{"compound": "low-cristobalite SiO2(101) (single-silanol coverage: 4.9 nm⁻²)", "system": "band of the O-H stretch of OH bonded to Hf (the highest in wavenumber of 3 such; one mode per cell) at the reacting site before the step Hf-O-H* + AlMe3 → Hf-O-AlMe2* + CH4 (earlier: HfCl4 binds at O-H and loses Cl as HCl, then H2O replaces the grafted group's Cl with OH, releasing HCl (three times)), 1.6 nm² cell", "method": "PBEsol", "remark": "not checked against measurements; rough, from few k-points", "in-plane IR intensity per cell (x + y) [km/mol]": 78}
{"compound": "intermetallic RhAl", "space_group": "Pm-3m", "system": "vacancy-mediated Bi diffusion, on Rh's site, paired with a vacancy of Rh", "method": "r²SCAN", "QTAIM (Bader) net atomic charge of Bi at the saddle point [e]": -0.73, "μ(Bi) at the transition state [μB]": 0, "V_rel (saddle point) [Å^3]": 20.0, "shortest Bi–Al separation in the transition-state geometry [Å]": 2.71, "shortest Bi–Rh separation in the transition-state geometry [Å]": 2.91}